We ran r2SCAN on NaLi2MoF6 [R-3] (+3% uniaxial strain along [0001]) and found that its magnetization M is 0.3 Bohr magnetons per atom. When elpasolite Cs$_2$NaInBr$_6$ is calculated with HSE06, the calculated bandgap energy is 3.1 eV. We ran r2SCAN on SiSn [Pnnm, no. 58] and found that its volume per atom is 27 Å³ per atom. When zinc silicon nitride [R-3m, no. 166] (uniaxial [0001] strain of +1.6%) is calculated with PBEsol, the length of lattice vector a is 2.815 Å, the cell length c is 15.14 Å, the theoretical density is 5.827 g/cc, the mean NN distance is 1.992 Å, the shortest Si–X distance (X in the first shell) is 1.917 Å and the maximum distance from Si to its first-shell neighbors is 1.917 Å.